crystal & space group & system & method & result \\
\hline
CsCdN3O6 & R3 & - & DD-r2SCANH & theoretical maximum bandgap in the neighbourhood of the Fermi energy 6.515 eV; theoretical gap between the highest occupied and lowest unoccupied levels 6.515 eV \\
Zr3Te & P4/mmm, tetragonal & - & r²SCAN & a-axis length 3.744 Å; c-axis lattice parameter 6.430 Å; D_calc 7.393 g/cm^3; average nearest-neighbour interatomic distance 3.086 Å; minimum atomic pair distance r_min 3.074 Å \\
GaRhRuTa (100) & I-4m2, tetragonal & 6.2 Å film & GGA-PBEsol & near-Fermi-level density of states (DOS, window half-width ≈ 0.2 eV) 0.904 states/eV per atom \\
CuY5Te4 & I4/m, tetragonal & Au atom occupying a Cu lattice site (Au(Cu)), 1 in 4 & BEEF-vdW & near-Fermi-level density of states (DOS, window half-width ≈ 0.4 eV) 0.585 states/eV per atom \\
In5Se6 & C2/m, monoclinic & Ga atom occupying an In lattice site (Ga(In)) (site 2 of 3), 1 in 15 & r2SCAN+D3(BJ)-ATM & near-Fermi-level density of states (DOS, window half-width ≈ 0.4 eV) 0.234 states/eV per atom \\
V3S2 & I4/mmm, tetragonal & 2D sheet, 3 layers & MS-B86bl & near-Fermi-level density of states (DOS, window half-width ≈ 0.2 eV) 0.612 states/eV per atom \\
Hf5Ru4Ni & P4/mmm & (110) surface, 6.8 Å film & r²SCAN & average nearest-neighbour interatomic distance 2.708 Å; height difference between the highest and lowest nuclei in the film 4.581 Å; minimum atomic pair distance r_min 2.601 Å \\
palmierite-type Nb2Ba3O8 & R-3m, rhombohedral & - & HSEsol & theoretical band gap Eg 6.1 eV \\